Calculated properties

hydroxylated α-Al2O3(0001) slab carrying 15.3 bridging OH groups per square nanometer of surface, Sb atom (in C4H12N2Sb; bonded to 2 N, and to O of the surface) of the adsorbed product of the step O-H* + Sb(NMe2)3 → O-Sb(NMe2)2* + HNMe2, adsorbate coverage of 0.73 per nm² by r2SCAN ΔSCF on r2SCAN+rVV10 geometries (remark: not checked against measurements; the product may have lower forms) → initial-state part of the Sb 3d5/2 shift (relative to Sb bonded to 3 N in gaseous Sb(NMe2)3) 0.08 eV